DFT results

formula & symmetry & system & functional & result \\
\hline
SrCa2Pd2 & P4/mbm & Au substituting for Pd, 1 in 12 & r²SCAN & length of lattice vector a 7.991 Å; unit cell dimension c 4.218 Å; mean distance between the dopant and its 9 nearest neighbours 3.148 Å; ΔV/V (per-atom volumes) 0.568 % \\
Ga2Al4P3As3 & Pm & - & r²SCAN & length of lattice vector a 6.817 Å; lattice parameter b 3.938 Å; unit cell dimension c 9.648 Å \\
PtSe$_4$Sn & P$\bar{3}$m1, #164 & - & r²SCAN+D3(BJ) & length of lattice vector a 3.773 Å; unit cell dimension c 22.89 Å \\
ordered Ge$_{0.6875}$Si$_{0.3125}$ & R3m, #160 & Al-for-Ge substitution (site 8 of 11), 9.09% Al-doped & r²SCAN & length of lattice vector a 3.954 Å; unit cell dimension c 78.25 Å; mean distance between the dopant and its 4 nearest neighbours 2.475 Å; ΔV/V (per-atom volumes) 0.992 % \\
As$_2$Nb & C2/m, #12 & Cr-for-Nb substitution, 6.25% Cr-doped & r²SCAN & length of lattice vector a 9.353 Å; lattice parameter b 3.415 Å; unit cell dimension c 7.826 Å; mean distance between the dopant and its 11 nearest neighbours 2.840 Å; ΔV/V (per-atom volumes) -0.574 % \\
BiCl$_6$CsMn & P312, #149 & - & r²SCAN & length of lattice vector a 6.874 Å; unit cell dimension c 7.749 Å \\
Hf4MoPd & P4/mmm & - & r²SCAN & length of lattice vector a 3.345 Å; unit cell dimension c 10.32 Å \\
Ge$_9$Si$_5$ & Imm2, #44 & P-for-Ge substitution (site 1 of 9), site fraction 1/18 & GGA-PBEsol & length of lattice vector a 3.965 Å; lattice parameter b 3.950 Å; unit cell dimension c 38.74 Å; mean distance between the dopant and its 4 nearest neighbours 2.374 Å; ΔV/V (per-atom volumes) -0.834 % \\
CGaTi$_3$ & C2/m, #12 & Ta-for-Ti substitution (next to 1 C), site fraction 1/18 & r²SCAN & length of lattice vector a 10.67 Å; lattice parameter b 3.111 Å; unit cell dimension c 8.834 Å; average nearest-neighbor distance at the doped site 2.140 Å; ΔV/V (per-atom volumes) 0.029 % \\
Ag$_2$BaSe$_2$SiTe$_2$ & Fmm2, #42 & Cl-for-Se substitution, site fraction 1/8 & r²SCAN & length of lattice vector a 10.13 Å; lattice parameter b 10.83 Å; unit cell dimension c 8.574 Å; average nearest-neighbor distance at the doped site 2.185 Å; ΔV/V (per-atom volumes) 0.313 % \\
AuPdSn$_4$ & P4/mmm, #123 & Cd-for-Sn substitution, 25% Cd-doped & r²SCAN & length of lattice vector a 4.594 Å; unit cell dimension c 6.580 Å; mean distance between the dopant and its 10 nearest neighbours 3.088 Å; ΔV/V (per-atom volumes) -3.317 % \\
CoSi$_2$Ti$_3$ & Pnnm, #58 & - & r²SCAN & length of lattice vector a 5.086 Å; lattice parameter b 8.925 Å; unit cell dimension c 3.744 Å; density 5.056 g/cc; mean nearest-neighbour distance 2.432 Å; shortest interatomic distance 2.300 Å \\
AuIr$_{27}$Rh$_4$ & Cmmm, #65 & - & r²SCAN & length of lattice vector a 10.87 Å; lattice parameter b 10.88 Å; unit cell dimension c 7.696 Å \\
ordered GeS$_{0.25}$Se$_{0.5}$Te$_{0.25}$ & - & two-dimensional structure & GGA-PBEsol & length of lattice vector a 3.961 Å; lattice parameter b 8.238 Å; vertical distance between the top and bottom atoms 2.905 Å \\
AlMgNY$_2$ & P4/mmm, #123 & O-for-N substitution, site fraction 1/8 & r²SCAN & length of lattice vector a 4.788 Å; unit cell dimension c 4.302 Å; mean distance between the dopant and its 6 nearest neighbours 2.345 Å; ΔV/V (per-atom volumes) -0.193 % \\
NbAu4 & I4/m & - & r²SCAN & length of lattice vector a 6.408 Å; unit cell dimension c 4.238 Å; density 16.81 g/cc; mean nearest-neighbour distance 2.844 Å; shortest interatomic distance 2.842 Å \\